First-principles data

## amorphous 1:4:1 indium-gallium-zinc oxide, In atom (bonded to 6 O; 3.61 Å from the defect) at an O vacancy (charge +2; the missing O was bonded to 3 Ga; nearest metals Ga at 1.6 Å, Ga at 2.3 Å, Ga at 3.0 Å, Ga at 3.2 Å and Ga at 3.3 Å)
r²SCAN results
remark: not checked against measurements; a learned potential made the glass; includes a lasting rearrangement of the glass; without the cell's charged background, about 0.2 eV higher per unit of positive charge; with the core hole its sign may differ
In 1s binding energy shift in the initial-state approximation, relative to the In mean in the pristine film: 0.28 eV
initial-state ΔBE(In 1s) vs. the same atom without the defect: 0.23 eV

## wet-chemical Si-Ge bond oxidation in SiGe (SiH3-GeH3 cluster) by aqueous H2O2 containing HCl, 3 further explicit waters, etchant at 1 mol/L, its parts already together, one-step oxidation
LC-ωPBE-D3(BJ)/SMD//B3LYP-D4 results
remark: this method missed its lab check; the change with temperature is unreliable; ωB97M-V's barriers for Ge and SiGe are far above those from measured etch rates
log10 of the per-bond transition state theory rate in s⁻¹ at 80 °C with 1 M preformed etchant complex: -10.4